First-principles data

When Na4Be4As3P [Imm2] is calculated with PBEsol (remark: doubtful), the static dielectric constant ε0 is 12.2. We ran HSE06 on Ba5Sb3P [Cmc21] (remark: doubtful: it includes the strain energy of another functional's geometry) and found that its mixing energy relative to Ba5P4 and Ba5Sb4 in the Cmce structure is 37.23 meV per atom. We ran LMBJ on Al5P4Sb [Imm2] and found that its hole eff. mass (directional harmonic avg.) is 0.381 m_0. We ran SCAN on Mg2Bi3As [C2] (remark: doubtful: the gap is so narrow that the bands may be inverted) and found that its effective mass of electrons is 0.06 m_0.